Simulation summary

Formula & System & Theory & Remark & log10 relative uptake rate of TaN with a NH adlayer with respect to SiOCH at 250 °C & log10 relative uptake rate of TaN with a NH adlayer with respect to SiOCH at 350 °C \\
\hline
θ-TaN(0001), with a full layer of NH in the places of the next N versus methylated amorphous SiO2 (a model of SiOCH), with 2.8 Si-CH3 and 1.4 OH per nm² & initial uptake of bis(ethylcyclopentadienyl)ruthenium with no inhibitor, 10 Pa precursor partial pressure & transition-state theory on r²SCAN+rVV10 (no better than guessing on published processes) & this method missed its lab check on sticking probabilities; first steps on ideal surfaces, not a film's selectivity; one patch of a glass that a learned potential made; the slab may have a lower form; this approach missed its lab check on selectivity; uptake on SiOCH may be too high & -8.3 & -7.6 \\